PBEsol+D3(BJ) predicts that CdZn<sub>3</sub>SSe<sub>3</sub> in #156 (at the lattice parameters of MgZn<sub>3</sub>SSe<sub>3</sub>) has a calculated energy band gap of 0.8 eV.
r2SCAN predicts that PdAuIn in #74 (at the lattice parameters of NiAuIn) has a calculated energy band gap of 0.0 eV.
HSE06 predicts that NbVBr<sub>6</sub> in #139 (remark: doubtful) has a calculated energy band gap of 1.1 eV.
SCAN gives La2AuAl7 in P-4m2 a calculated energy band gap of 0.0 eV.
LDA+SOC predicts that AuAgIn in #216 has a calculated energy band gap of 0.0 eV.
LDA predicts that LuMgNO in P4/mmm (+2% biaxial strain in the (110) plane) has a calculated energy band gap of 0.7 eV.
PBEsol predicts that RbNaAsH in P3m1 has a calculated energy band gap of 0.7 eV.
HSE12 predicts that Ag<sub>2</sub>GaAlO<sub>4</sub> in #82 has a calculated energy band gap of 2.5 eV.